tetragonal Hf1 Se1 Si1 (#129), conduction electrons; HSE06 with spin–orbit coupling; thermopower S with 1e+18 carriers/cm³ at 600 K -4 μV/K; thermopower S with 1e+19 carriers/cm³ at 600 K -4 μV/K; thermopower S with 1e+20 carriers/cm³ at 600 K -4 μV/K; thermopower S with 1e+21 carriers/cm³ at 600 K -1 μV/K
Ni6Cu2Al (P42/mnm); r2SCAN with spin–orbit coupling; magnetocrystalline anisotropy constant -0.015 MJ/m³; E_MAE -0.0015 meV per magnetic atom
monoclinic Fe1 Mn2 O4 (#15); r2SCAN+U; 44 component of the elastic stiffness tensor in Voigt notation 68.2 GPa; 55 component of the elastic stiffness tensor in Voigt notation 71.4 GPa; 66 component of the elastic stiffness tensor in Voigt notation 88.5 GPa; 15 component of the elastic stiffness tensor in Voigt notation -0.5 GPa; 25 component of the elastic stiffness tensor in Voigt notation 7.0 GPa; 35 component of the elastic stiffness tensor in Voigt notation -2.5 GPa
monoclinic Ba3 N6 Si2 Sr2 (#15), conduction electrons; HSE06 with spin–orbit coupling; thermopower S with 1e+21 carriers/cm³ at 600 K -40 μV/K
α-quartz GeO2, (F_O + P_Ge) complex; HSE06 (remark: F_O–P_Ge(0) has rearranged away from the named sites); (+2/0) level relative to the valence band maximum 3.73 eV; (+2/0) level's depth below the conduction band minimum 1.82 eV
Sc4FePd3 (P4/mmm); r²SCAN; mean local plus induced spin moment per Fe atom 1.23 μB
tetragonal Ba2 Gd1 O4 (#139); r²SCAN; TC 249 K; TMF 315 K; Curie-Weiss temperature θCW 315 K
tetragonal Ag1 Au4 Pd4 (#139), 197Au Mössbauer spectrum; r²SCAN; quadrupole splitting ΔEQ of Au -0.34 mm/s; Vzz at the Au nucleus -3.07 ×10²¹ V/m²; EFG asymmetry (Au) 0.57